Computed values

1. m-ZrO2, H_i, charge 0, spin 1/2, about C1 symmetry, nucleus: Zr with 7 O at 2.13 to 2.26 Å and 1 H at 2.36 Å, with the most spin: HSE06 (remark: hardly checked against measurements for such a metal; this charge is never the stable one; much of the isotropic part may be the PAW potential's error; the isotropic part is numerically unsure by about 3 MHz; the orbital term is left out, and may be large; the isotropic part lacks core polarization) smallest-magnitude principal value of the ⁹¹Zr hyperfine tensor 39.1 MHz, intermediate-magnitude principal value of the ⁹¹Zr hyperfine tensor 65.4 MHz, ⁹¹Zr principal hyperfine coupling constant of largest magnitude 79.8 MHz
2. HfZrO4 [Pc], Al_Zr, polar orthorhombic phase, Hf and Zr in alternate (001) planes, charge +1, spin 1, about C1 symmetry, nucleus: Zr with 7 O at 2.00 to 2.51 Å, 2.51 Å from the atom with the most spin: HSE06 (remark: a lower, rearranged state exists; the isotropic part is numerically unsure by about 3 MHz; the isotropic part lacks core polarization) smallest-magnitude principal value of the ⁹¹Zr hyperfine tensor 2.01 MHz, intermediate-magnitude principal value of the ⁹¹Zr hyperfine tensor 2.28 MHz, ⁹¹Zr principal hyperfine coupling constant of largest magnitude 2.51 MHz